First-principles data

formula & symmetry & method & remark & formation energy from the elements [eV atom⁻¹] & measured \\
\hline
MgGe2O5 & P-1 & revPBE+D3(BJ) & doubtful: it includes the strain energy of another functional's geometry & -1.94 & - \\
Mg5Cd & P-62m & PET-MAD-S 1.6 (machine-learned potential) & - & -0.04 & - \\
Rb2KAsF6 & Fm-3m & r2SCAN & - & -2.69 & - \\
Bi5SbTe9 & Cm & LDA & doubtful: it includes the strain energy of another functional's geometry & -0.21 & - \\
Ti2Ni2GeSi & P21/m & PBEsol & - & -0.83 & - \\
WPtPd & Imm2 & PBE & doubtful: it includes the strain energy of another functional's geometry & -0.22 & - \\
SnSi4C3Ge2 & P3m1 & PBE & - & 0.39 & - \\
Mg2SnZn9O12 & P31m & r2SCAN & doubtful: it includes the strain energy of another functional's geometry & -1.78 & - \\
Hf3MoN4 & Pmn21 & PET-OMat-S (machine-learned potential) & - & -1.31 & - \\
LuAlO3 & R32 & PBEsol & doubtful: it includes the strain energy of another functional's geometry & -3.17 & - \\
corundum-type Ti2O3 & R-3c & optB88-vdW & doubtful: it includes the strain energy of another functional's geometry & -3.36 & formation enthalpy -1520 kJ/mol (α, 298 K) \\
Cs2CoNiCl6 & P-3m1 & MACE-MPA-0 (machine-learned potential) & - & -1.31 & - \\